DFT results

Task: estimate the DFT (r2SCAN) result for O6 Ta1 W1 in No. 225.
Answer: mean atoms-in-molecules (AIM) charge on Ta 3.11 e, mean atoms-in-molecules (AIM) charge on W 3.26 e and mean atoms-in-molecules (AIM) charge on O -1.06 e

Q: What does r2SCAN+rVV10 give for C13H19N3O5 in No. 4?
A: The number of electrons in occupied 2p states per C atom is 2.6, the centre of gravity of the occupied C 2p states with respect to the top of the valence band is -5.51 eV, the number of electrons in occupied 1s states per H atom is 0.5, the centre of gravity of the occupied H 1s states with respect to the top of the valence band is -6.92 eV, the number of electrons in occupied 2p states per O atom is 4.8 and the centre of gravity of the occupied O 2p states with respect to the top of the valence band is -4.37 eV.

Task: estimate the DFT (r2SCAN) result for Ag3 Ba2 Sn1 Zn4 in No. 115.
Answer: bulk modulus K 51 GPa

Q: What does DFT (r2SCAN) give for MgRh2Cu in C2/m?
A: The Cu-site Vzz is -3.26 ×10²¹ V/m², the electric field gradient asymmetry η at the copper nucleus is 0.74, the modulus of the copper nuclear quadrupole coupling e²Qq/h is 17.3 MHz and the highest-frequency Cu NQR line is 9.43 MHz.

Task: estimate the DFT (r2SCAN) result for La3Zn2Ge4 in C2/m.
Answer: ε2 at 0.5 eV excluding the intraband (Drude) term 35, ε2 at 0.75 eV excluding the intraband (Drude) term 34, ε2 at 1 eV excluding the intraband (Drude) term 30, ε2 at 1.25 eV excluding the intraband (Drude) term 28, ε2 at 1.5 eV excluding the intraband (Drude) term 26 and ε2 at 2 eV excluding the intraband (Drude) term 21

Task: estimate the r2SCAN+rVV10 result for Br6 Pa1 Pd1 in No. 12.
Answer: hole effective mass along the c axis 1.4 m_0 and mh* along b 11 m_0

Task: estimate the DFT (r2SCAN) result for Fr2Al2Sb2O7 in P-3m1.
Answer: number of electrons in occupied 2p states per O atom 5.2 and centre of gravity of the occupied O 2p states with respect to the top of the valence band -2.06 eV

Q: What does r2SCAN+rVV10 give for C10H10Cl4MnN2 in No. 15?
A: The modulus of the manganese nuclear quadrupole coupling e²Qq/h is 13.4 MHz and the highest-frequency Mn NQR line is 3.92 MHz.

Q: What does r2SCAN shifted to the HSE06 gap give for Cu2 Se2 Sr1 in No. 62?
A: The refractive index n along [100] at λ = 589 nm is 3.23, the b-axis refractive index at 589 nm is 2.93 and the index of refraction along c at a wavelength of 589 nm is 3.34.

Task: estimate the r2SCAN + spin-orbit coupling result for Hg2InAlCl4 in Cm.
Answer: energy separation of the spin-split valence bands 4 meV, valence-band linear Rashba/Dresselhaus spin-splitting coefficient 0.42 eV Å and spin splitting ΔCB 160 meV

Q: What does r2SCAN+rVV10 shifted to the HSE06 gap give for Cl3 N1 P2 Sr6 in No. 12?
A: The refractive index at 589 nm normal to the ab plane is 2.34, the b-axis refractive index at 589 nm is 2.43 and the refractive index n along [100] at λ = 589 nm is 2.43.

Q: What does DFT (r2SCAN) give for Fe1 Hf1 P1 in No. 62?
A: The net spin moment is 0.00 μB/atom.